Compound	Case	Theory	Remark	Bader charge of the kicked Ge (before the kick) [e]	Mean Bader charge of the Ge bonded to it (before the kick) [e]	Mean Bader charge of the Si bonded to it (before the kick) [e]
Si0.5Ge0.5(100)-(2×1), with one H on each dimer atom, then modified (added HCl: 0.8 per nm²)	recoil ejection of GeH2 from the surface, kick along the outward normal to the group GeH2 as a whole, which has 1 Ge-Si and 1 Ge-Ge bonds to the surface and whose Ge lies 1.76 Å below the highest atom, 1.22 nm² cell at 0 K	DFT (r2SCAN)	Bader's method divides the host's own bonds unreliably	0.47	-0.12	0.19